First-principles data

Crystal  Symmetry  Case  Functional  Remark  Result
WO2  Fm-3m, #225  (001) in-plane biaxial strain of +1%, no out-of-plane cell relaxation  r2SCAN  -  lowest zone-center optical phonon frequency (negative if imaginary) -247.9 cm-1
Hg3S2Se  P63mc, #186  -  PBEsol  -  lowest zone-center optical phonon frequency (negative if imaginary) 16.17 cm-1; mean phonon thermal conductivity κph at a temperature of 300 K 0.839 W/(m·K); κph ∥ c at 300 K 0.794 W/(m·K); directionally averaged lattice thermal conductivity at 300 K without isotope scattering 0.841 W/(m·K)
ScCu4In  F-43m, #216  uniaxial strain ∥ [001]: +1.6%  HSE06  -  lowest zone-center optical phonon frequency (negative if imaginary) 99.12 cm-1
Ti3Au2  I4/mmm, #139  -  SevenNet-l3i5 (machine-learned potential)  doubtful: it relaxed to a cell whose proportions differ from the given one's by over 8%  lowest zone-center optical phonon frequency (negative if imaginary) 74.33 cm-1